Ba2PaAs3 (C2/m) by r²SCAN+rVV10 -> distance to the next valence band 0.05 eV
CaCu5Ga7 (Imm2) by r2SCAN -> plasma frequency 5.33 eV, rms Fermi velocity 7.91 ×10⁵ m/s, resistivity times mean free path 14.6 ×10⁻¹⁶ Ω m², lowest plasma frequency 5.19 eV, highest plasma frequency 5.53 eV, resistivity times mean free path along best axis 13.5 ×10⁻¹⁶ Ω m²